First-principles data

## Hf(HCl)NCl2/HfN(100) with mixed Hf/N termination
rev-vdW-DF2 results
length of the Hf–N bond in the adsorbed state: 1.86 angstrom